| compound | case | functional | remark | result |
|---|---|---|---|---|
| clean Ti(0001) single-crystal surface | ordered monolayer of the amine C4H11N (R-NH2 → RNH2*, R = butyl), 5.39 molecules per nm², 2 per cell | rev-vdW-DF2 | r2SCAN+rVV10's magnetism here may be an artefact; without spin, though the layer may be magnetic | number of gauche defects in the tails 0 per cell; average number of bonds anchoring the adsorbate to the surface 1 per molecule; bond length ⟨r(N_mol–Ti_surf)⟩ 2.25 Å |
| bare SnO2(110) in the rutile structure | ordered monolayer of the carboxylic acid C13H26O2 (R-COOH → RCOO* + H*, R = dodecyl, H* on a surface anion), 4.66 molecules per nm², 2 per cell | rev-vdW-DF2 | sensitive to the slab's thickness; not every molecule is bonded to the surface; protons moved, so the layer isn't quite the equation's product | number of gauche defects in the tails 0 per cell; average number of bonds anchoring the adsorbate to the surface 1 per molecule; bond length ⟨r(O_mol–Sn_surf)⟩ 2.17 Å |
| clean monoclinic ZrO2(001) | ordered monolayer of the amine C12H27N (R-NH2 → RNH2*, R = dodecyl), 2.48 molecules per nm², 2 per cell | rev-vdW-DF2 | includes a rearrangement of the surface | number of gauche defects in the tails 0 per cell; average number of bonds anchoring the adsorbate to the surface 1 per molecule; bond length ⟨r(N_mol–Zr_surf)⟩ 2.36 Å |
| pristine TiN(100) | ordered monolayer of the phosphonic acid C6H6F9O3P (R-PO(OH)2 → RPO3H* + ½ H2, R = 1H,1H,2H,2H-perfluorohexyl), 2.8 molecules per nm², 1 per cell | rev-vdW-DF2 | - | number of gauche defects in the tails 0 per cell; average number of bonds anchoring the adsorbate to the surface 2 per molecule; bond length ⟨r(O_mol–Ti_surf)⟩ 2.09 Å |
| clean Au(111) single-crystal surface | ordered monolayer of the sulfonic acid C12H26O3S (R-SO3H → RSO3* + ½ H2, R = dodecyl), 3.92 molecules per nm², 2 per cell | rev-vdW-DF2 | without the herringbone reconstruction | number of gauche defects in the tails 0 per cell; average number of bonds anchoring the adsorbate to the surface 2 per molecule; bond length ⟨r(O_mol–Au_surf)⟩ 2.31 Å |
| 4H-SiC(0001) with one OH on every top-layer Si atom | ordered monolayer of the aminosilane C10H16F9NSi (O-H* + R-SiMe2(NMe2) → O-SiMe2R* + HNMe2, R = 1H,1H,2H,2H-perfluorohexyl), 3.05 molecules per nm², 1 per cell | rev-vdW-DF2 | on the hexagonally stacked one of this polytype's two terraces | number of gauche defects in the tails 0 per cell; average number of bonds anchoring the adsorbate to the surface 1 per molecule; Si(molecule)–O(surface) bond length 1.68 Å |
| clean Ni(111) single-crystal surface | ordered monolayer of the carboxylic acid C11H5F17O2 (R-COOH → RCOO* + ½ H2, R = 1H,1H,2H,2H-perfluorodecyl), 2.4 molecules per nm², 1 per cell | rev-vdW-DF2 | - | number of gauche defects in the tails 0 per cell; average number of bonds anchoring the adsorbate to the surface 2 per molecule; bond length ⟨r(O_mol–Ni_surf)⟩ 1.94 Å |